First-principles data

dissociative attachment process e + CrOF₃ → O + CrF₃⁻ in the gas phase by ωB97M-V//ωB97X-D3(BJ) (remark: not checked against measurements; unsure, as CCSD(T) disagrees) => minimum energy thermochemically required for the reaction at 0 K 0.97 eV
Co at the (101̄1)[12̄10] symmetric tilt boundary in hexagonal close-packed Ru, on Ru sites, solute coverage 1.52 atoms/nm² by PBEsol + Landauer transport (remark: the same calculation in r2SCAN missed its lab check on pure metals' clean boundaries; the functionals differ widely on the added resistance; what a magnetic solute adds depends strongly on the functional; the functionals differ on the solute's moment; may not be converged; its magnetic state is unsure) => impurity-induced excess boundary resistance (resistance × area) 0.020 fΩ m², area-normalized resistance 0.304 fΩ m², mean electron reflection probability 32.9 %, Landauer conductance per unit cross-sectional area 1.084 ×10¹⁵ S/m²
isolated Sr⁰–Hg⁰ atom pair, lowest-energy state found, separate α and β spatial orbitals by scalar-relativistic r2SCAN => ⟨S^2⟩ at 1.4 Å separation 2.01, ⟨S^2⟩ at 1.5 Å separation 2.01, ⟨S^2⟩ at 1.6 Å separation 2.01, ⟨S^2⟩ at 1.8 Å separation 2.00, ⟨S^2⟩ at 2 Å separation 2.01, ⟨S^2⟩ at 2.2 Å separation 2.01
the reaction CH2CH* → CH2* + CH* on Ir(111) by optB88-vdW//rev-vdW-DF2 (remark: the same calculation in rev-vdW-DF2 missed its lab check) => transition-state energy relative to the adsorbed reactant 1.21 eV